At the transition-state theory on r²SCAN+rVV10 level, the reaction Si-O + HCl → Si-Cl + H-O of one molecule with one Si-O bond in bond-switching model of amorphous SiO₂ at normal density (single typical site: bond length 1.62 Å, Si under attack with 4 O neighbors, departing O with 2 Si neighbors and a bond angle of 156°) (remark: not checked against measurements; the glass is a bond-switching model; the attacked bond doesn't fully break; no tunnelling or back reaction) shows a lg A at 900 °C (prefactor A in s⁻¹, incl. ZPVE contribution) of 11.4.
According to transition-state theory on r²SCAN+rVV10, the reaction W-O + H2S → W-SH + H-O of one molecule with one W-O bond in glassy WO₃ (for one 1.94 Å W–O bond chosen for its low-energy transition state, attacked W coordinated by 5 O, leaving O by 2 W, W–O–W angle 105°) (remark: not checked against measurements; a learned potential made the glass; other bonds change too; its cells are open ones, with large voids; the attacked bond doesn't fully break; no tunnelling or back reaction) has a lg A at 25 °C (prefactor A in s⁻¹, incl. ZPVE contribution) of 14.4, a lg A at 400 °C (prefactor A in s⁻¹, incl. ZPVE contribution) of 13.5 and a lg A at 900 °C (prefactor A in s⁻¹, incl. ZPVE contribution) of 13.3.
According to transition-state theory on r²SCAN+rVV10, the reaction Si-N + H2 → Si-H + H-N of one molecule with one Si-N bond in glassy Hf₂Si₂O₅N₂ (for one typical Si–N bond of length 1.69 Å, Si bound to 2 O and 2 N, departing N bound to 3 Si, Si–N–Si angles of 120° and 151° to this bond) (remark: not checked against measurements; a learned potential made the glass; other bonds change too; the attacked bond doesn't fully break; no tunnelling or back reaction) has a lg A at 25 °C (prefactor A in s⁻¹, incl. ZPVE contribution) of 11.1, a lg A at 400 °C (prefactor A in s⁻¹, incl. ZPVE contribution) of 11.1 and a lg A at 900 °C (prefactor A in s⁻¹, incl. ZPVE contribution) of 11.0.
According to transition-state theory on r²SCAN+rVV10, the reaction Ge-Ge + H2 → Ge-H + H-Ge of one molecule with one Ge-Ge bond in glassy GeSe (single reaction site chosen for low ETS, 2.65 Å bond, first shell of attacked Ge: 2 Se and 2 Ge, of leaving Ge: 2 Se and 2 Ge, θ at the leaving atom = 92°, 114° and 116° relative to the bond) (remark: not checked against measurements; a learned potential made the glass; no tunnelling or back reaction) has a lg A at 900 °C (prefactor A in s⁻¹, incl. ZPVE contribution) of 12.6.
According to transition-state theory on r²SCAN+rVV10, the reaction Si-Si + NH3 → Si-NH2 + H-Si of one molecule with one Si-Si bond in Si-rich a-SiN:H with 13 at.% H (Si₅₂N₅₆H₁₆ model) (Si–Si bond of 2.37 Å selected to give a low product energy, with 3 N and 1 Si around the attacked Si and 3 N plus 1 Si on the leaving Si, at angles of 98°, 98° and 117° to the bond) (remark: not checked against measurements; the glass is a bond-switching model; other bonds change too; includes the molecule's move from another atom, where it may react more easily; no tunnelling or back reaction) has a lg A at 25 °C (prefactor A in s⁻¹, incl. ZPVE contribution) of 15.5, a log10 of the reaction rate constant k in s⁻¹ at 400 °C, starting from the molecular precursor state beside the bond of 0.4, a lg A at 400 °C (prefactor A in s⁻¹, incl. ZPVE contribution) of 14.2, a log10 of the reaction rate constant k in s⁻¹ at 900 °C, starting from the molecular precursor state beside the bond of 5.9 and a lg A at 900 °C (prefactor A in s⁻¹, incl. ZPVE contribution) of 13.8.
At the transition-state theory on r²SCAN+rVV10 level, the reaction Y-O + H2 → Y-H + H-O of one molecule with one Y-O bond in amorphous Y2O3 (at one 2.28 Å bond picked for a low product, with the attacked Y bonded to 6 O, and the leaving O to 4 Y at angles of 89°, 100° and 134° to the bond) (remark: not checked against measurements; a learned potential made the glass; other bonds change too; the attacked bond doesn't fully break; no tunnelling or back reaction) shows a lg A at 25 °C (prefactor A in s⁻¹, incl. ZPVE contribution) of 13.6, a lg A at 400 °C (prefactor A in s⁻¹, incl. ZPVE contribution) of 13.0 and a lg A at 900 °C (prefactor A in s⁻¹, incl. ZPVE contribution) of 12.7.
According to transition-state theory on r²SCAN+rVV10, the reaction Al-O + H2 → Al-H + H-O of one molecule with one Al-O bond in glassy LaAlO₃ (one typical bond, r(Al–O) = 1.78 Å, CN(attacked Al) = 4 O, CN(leaving O) = 2 Al + 1 La, θ at O = 114°, 122° relative to the bond) (remark: not checked against measurements; a learned potential made the glass; other bonds change too; includes the molecule's move from another atom, where it may react more easily; no tunnelling or back reaction) has a lg A at 25 °C (prefactor A in s⁻¹, incl. ZPVE contribution) of 12.2, a lg A at 400 °C (prefactor A in s⁻¹, incl. ZPVE contribution) of 12.3 and a lg A at 900 °C (prefactor A in s⁻¹, incl. ZPVE contribution) of 12.3.
At the transition-state theory on r²SCAN+rVV10 level, the reaction La-O + H2 → La-H + H-O of one molecule with one La-O bond in glassy La₂O₃ (single reaction site chosen for low ETS and low E_product, 2.39 Å bond, first shell of attacked La: 6 O, of leaving O: 3 La, θ at O = 105° and 106° relative to the bond) (remark: not checked against measurements; a learned potential made the glass; the attacked bond doesn't fully break; no tunnelling or back reaction) shows a lg A at 25 °C (prefactor A in s⁻¹, incl. ZPVE contribution) of 13.5, a lg A at 400 °C (prefactor A in s⁻¹, incl. ZPVE contribution) of 13.0 and a lg A at 900 °C (prefactor A in s⁻¹, incl. ZPVE contribution) of 12.7.
At the transition-state theory on r²SCAN+rVV10 level, the reaction Y-O + NH3 → Y-NH2 + H-O of one molecule with one Y-O bond in glassy Y₂Si₂O₇ (one Y–O bond (2.39 Å, chosen for a low saddle-point energy), Y under attack 8-fold coordinated by O, leaving O shared by 1 Si and 2 Y at 92° and 112° to the bond) (remark: not checked against measurements; a learned potential made the glass; other bonds change too; no tunnelling or back reaction) shows a lg A at 25 °C (prefactor A in s⁻¹, incl. ZPVE contribution) of 14.9, a lg A at 400 °C (prefactor A in s⁻¹, incl. ZPVE contribution) of 13.7 and a lg A at 900 °C (prefactor A in s⁻¹, incl. ZPVE contribution) of 13.3.
According to transition-state theory on r²SCAN+rVV10, the reaction Si-OH + HBr → Si-Br + H2O of one molecule with one Si-OH bond in amorphous SiO₂ containing one OH for every six silicon atoms (simulated as Si₃₆O₇₅H₆) (local geometry of one 1.62 Å bond selected for an energetically low transition state: target Si linked to 4 O, outgoing O to 1 H and 1 Si at 124° relative to the reacting bond) (remark: not checked against measurements; the glass is a bond-switching model; no tunnelling or back reaction) has a lg A at 25 °C (prefactor A in s⁻¹, incl. ZPVE contribution) of 10.4, a log10 of the reaction rate constant k in s⁻¹ at 400 °C, starting from the molecular precursor state beside the bond of 5.4, a log10 of the reaction rate per bond in s⁻¹ at 400 °C, in equilibrium with the gas at 1 bar of -1.3, a lg A at 400 °C (prefactor A in s⁻¹, incl. ZPVE contribution) of 11.0, a log10 of the reaction rate constant k in s⁻¹ at 900 °C, starting from the molecular precursor state beside the bond of 7.9 and a log10 of the reaction rate per bond in s⁻¹ at 900 °C, in equilibrium with the gas at 1 bar of 1.3.
At the transition-state theory on r²SCAN+rVV10 level, the reaction B-N + CH3OH → B-OCH3 + H-N of one molecule with one B-N bond in H-containing amorphous SiBCN (8 at.% H, simulated as Si₂₈B₂₄N₅₄C₈H₁₀) (at one representative 1.43 Å bond, attacked B coordinated to 2 N and 1 C, leaving N coordinated to 2 B and 1 Si at 107° and 120° to that bond) (remark: not checked against measurements; the glass is a bond-switching model; other bonds change too; the highest of 2 saddles; the H passes by way of another atom; the attacked bond doesn't fully break; no tunnelling or back reaction) shows a lg A at 25 °C (prefactor A in s⁻¹, incl. ZPVE contribution) of 11.8, a lg A at 400 °C (prefactor A in s⁻¹, incl. ZPVE contribution) of 10.9 and a lg A at 900 °C (prefactor A in s⁻¹, incl. ZPVE contribution) of 10.7.
According to transition-state theory on r²SCAN+rVV10, the reaction Ge-S + H2 → Ge-H + H-S of one molecule with one Ge-S bond in glassy GeS₂ (for cleavage of one 2.33 Å bond selected for a low transition-state energy, where the attacked Ge has 4 S neighbors and the departing S has 3 Ge neighbors, with angles of 76° and 81° to the bond at that S) (remark: not checked against measurements; a learned potential made the glass; a higher saddle may lie on the way; no tunnelling or back reaction) has a lg A at 25 °C (prefactor A in s⁻¹, incl. ZPVE contribution) of 9.8, a log10 of the reaction rate constant k in s⁻¹ at 400 °C, starting from the molecular precursor state beside the bond of 5.1, a log10 of the reaction rate per bond in s⁻¹ at 400 °C, in equilibrium with the gas at 1 bar of 1.9, a lg A at 400 °C (prefactor A in s⁻¹, incl. ZPVE contribution) of 9.8, a log10 of the reaction rate constant k in s⁻¹ at 900 °C, starting from the molecular precursor state beside the bond of 7.0 and a log10 of the reaction rate per bond in s⁻¹ at 900 °C, in equilibrium with the gas at 1 bar of 4.0.
According to transition-state theory on r²SCAN+rVV10, the reaction Si-CH3 + H2S → Si-SH + CH4 of one molecule with one Si-CH3 bond in organosilicate glass (SiCOH) with CH3/Si = 1/3 (Si₃₀C₁₀O₅₅H₃₀ model) (single site chosen for a low-energy product: bond length 1.84 Å, Si under attack with 3 O and 1 C neighbors, departing C with 3 H and 1 Si neighbors and angles to the bond of 110°, 111° and 112°) (remark: not checked against measurements; the glass is a bond-switching model; no tunnelling or back reaction) has a lg A at 25 °C (prefactor A in s⁻¹, incl. ZPVE contribution) of 11.8, a log10 of the reaction rate constant k in s⁻¹ at 400 °C, starting from the molecular precursor state beside the bond of -8.4, a log10 of the reaction rate per bond in s⁻¹ at 400 °C, in equilibrium with the gas at 1 bar of -11.6, a lg A at 400 °C (prefactor A in s⁻¹, incl. ZPVE contribution) of 11.3, a log10 of the reaction rate constant k in s⁻¹ at 900 °C, starting from the molecular precursor state beside the bond of -0.2 and a log10 of the reaction rate per bond in s⁻¹ at 900 °C, in equilibrium with the gas at 1 bar of -4.3.
At the transition-state theory on r²SCAN+rVV10 level, the reaction Si-C + HBr → Si-Br + H-C of one molecule with one Si-C bond in organosilicate glass (SiCOH) with CH2 as a quarter of its bridges (modelled as Si32C16O48H32) (at one 1.87 Å bond picked for a low product, with the attacked Si bonded to 2 O and 2 C, and the leaving C to 2 H and 2 Si at angles of 103°, 114° and 116° to the bond) (remark: not checked against measurements; the glass is a bond-switching model; other bonds change too; no tunnelling or back reaction) shows a lg A at 25 °C (prefactor A in s⁻¹, incl. ZPVE contribution) of 11.7, a log10 of the reaction rate constant k in s⁻¹ at 400 °C, starting from the molecular precursor state beside the bond of -13.0, a log10 of the reaction rate per bond in s⁻¹ at 400 °C, in equilibrium with the gas at 1 bar of -17.3, a lg A at 400 °C (prefactor A in s⁻¹, incl. ZPVE contribution) of 11.9, a log10 of the reaction rate constant k in s⁻¹ at 900 °C, starting from the molecular precursor state beside the bond of -2.3 and a log10 of the reaction rate per bond in s⁻¹ at 900 °C, in equilibrium with the gas at 1 bar of -7.6.
According to transition-state theory on r²SCAN+rVV10, the reaction Mg-O + NH3 → Mg-NH2 + H-O of one molecule with one Mg-O bond in amorphous MgSiO3 (at one 2.19 Å bond picked as typical, with the attacked Mg bonded to 6 O, and the leaving O to 1 Si and 3 Mg at angles of 90°, 90° and 99° to the bond) (remark: not checked against measurements; a learned potential made the glass; other bonds change too; includes the molecule's move from another atom, where it may react more easily; leaves out any barrier to the bond's final parting; a higher saddle may lie on the way; no tunnelling or back reaction) has a lg A at 25 °C (prefactor A in s⁻¹, incl. ZPVE contribution) of 15.7, a lg A at 400 °C (prefactor A in s⁻¹, incl. ZPVE contribution) of 14.2 and a lg A at 900 °C (prefactor A in s⁻¹, incl. ZPVE contribution) of 13.9.
At the transition-state theory on r²SCAN+rVV10 level, the reaction Si-N + HBr → Si-Br + H-N of one molecule with one Si-N bond in H-containing amorphous SiOCN (11 at.% H, simulated as Si₄₀O₄₀N₁₈C₁₀H₁₄) (bond length 1.75 Å, site chosen for a low transition state and low product, attacked atom Si (2 O, 2 N), leaving atom N (3 Si, at 125° and 126° to the bond)) (remark: not checked against measurements; the glass is a bond-switching model; the highest of 2 saddles; rough, as the saddle's unstable mode wasn't resolved; no tunnelling or back reaction) shows a lg A at 900 °C (prefactor A in s⁻¹, incl. ZPVE contribution) of 11.3.
According to transition-state theory on r²SCAN+rVV10, the reaction Si-CH3 + HBr → Si-Br + CH4 of one molecule with one Si-CH3 bond in hydrogenated amorphous silicon-carbon alloy (a-SiC:H) with 42 at.% H (model composition Si₄₀C₄₄H₆₀) (1.89 Å bond (low-product choice), Si attacked with 4 C neighbours, leaving C with 3 H and 1 Si neighbours at 104°, 109° and 122° to the bond) (remark: not checked against measurements; the glass is a bond-switching model; the highest of 2 saddles; a higher saddle may lie on the way; no tunnelling or back reaction) has a lg A at 900 °C (prefactor A in s⁻¹, incl. ZPVE contribution) of 12.2.
According to transition-state theory on r²SCAN+rVV10, the reaction B-O + H2S → B-SH + H-O of one molecule with one B-O bond in borophosphosilicate glass with three B and two P to 14 Si (modelled as Si28B6P4O75) (at one 1.37 Å bond picked for a low transition state, with the attacked B bonded to 3 O, and the leaving O to 1 B and 1 Si at an angle of 118° to the bond) (remark: not checked against measurements; the glass is a bond-switching model; the attacked bond doesn't fully break; a higher saddle may lie on the way; no tunnelling or back reaction) has a lg A at 25 °C (prefactor A in s⁻¹, incl. ZPVE contribution) of 12.5, a log10 of the reaction rate constant k in s⁻¹ at 400 °C, starting from the molecular precursor state beside the bond of 0.7, a log10 of the reaction rate per bond in s⁻¹ at 400 °C, in equilibrium with the gas at 1 bar of -2.9, a lg A at 400 °C (prefactor A in s⁻¹, incl. ZPVE contribution) of 11.9, a log10 of the reaction rate constant k in s⁻¹ at 900 °C, starting from the molecular precursor state beside the bond of 5.3 and a log10 of the reaction rate per bond in s⁻¹ at 900 °C, in equilibrium with the gas at 1 bar of 0.5.
At the transition-state theory on r²SCAN+rVV10 level, the reaction Ge-O + HBr → Ge-Br + H-O of one molecule with one Ge-O bond in glassy GeO₂ (single typical site: bond length 1.74 Å, Ge under attack with 4 O neighbors, departing O with 2 Ge neighbors and a bond angle of 127°) (remark: not checked against measurements; a learned potential made the glass; rough, as the saddle's unstable mode wasn't resolved; the attacked bond doesn't fully break; a higher saddle may lie on the way; no tunnelling or back reaction) shows a lg A at 900 °C (prefactor A in s⁻¹, incl. ZPVE contribution) of 10.2.